Crystal  Symmetry  System  Functional  Remark  Isotropic ¹⁹⁵Pt hyperfine coupling a [MHz]
GaP  -  Pt replacing Ga, charge -2, spin 1/2, about Cs symmetry, nucleus: Pt with 4 P at 2.32 to 2.33 Å, part of the defect and with the most spin  hybrid DFT (HSE06)  transition-metal guests' couplings missed their lab check; much of the isotropic part may be the PAW potential's error; the orbital term is left out, and may be large  -215
Si  -  complex of substitutional Pt and substitutional Sn, charge +1, spin 1/2, about Cs symmetry, nucleus: Pt with 3 Si at 2.34 to 2.35 Å and 1 Sn at 2.59 Å, part of the defect, 2.35 Å from the atom with the most spin  PBEsol on HSE06 geometries  transition-metal guests' couplings missed their lab check; much of the isotropic part may be the PAW potential's error; the orbital term is left out, and may be large  -44.5
4H-SiC  -  Pt replacing Si, 4H polytype, charge +1, spin 1/2, on the hexagonal site of Si, about Cs symmetry, nucleus: Pt with 4 C at 2.01 to 2.07 Å, part of the defect and with the most spin  PBEsol on HSE06 geometries  transition-metal guests' couplings missed their lab check; much of the isotropic part may be the PAW potential's error; the orbital term is left out, and may be large  -298
tetragonal SrTiO$_3$  I4/mcm  Pt replacing Ti, charge -1, spin 1/2, about C1 symmetry, nucleus: Pt with 6 O at 2.00 to 2.17 Å, part of the defect and with the most spin  hybrid DFT (HSE06)  transition-metal guests' couplings missed their lab check; much of the isotropic part may be the PAW potential's error; some of the distortion may be the host's own; the orbital term is left out, and may be large  -163
m-ZrO$_2$  -  Pt replacing Zr, charge +2, spin 1, about C1 symmetry, nucleus: Pt with 6 O at 1.93 to 1.98 Å, part of the defect, 1.96 Å from the atom with the most spin  r2SCAN on HSE06 geometries  transition-metal guests' couplings missed their lab check; a lower, rearranged state exists; much of the isotropic part may be the PAW potential's error; the orbital term is left out, and may be large; in a test radical the isotropic part was over 25% off the all-electron value  -416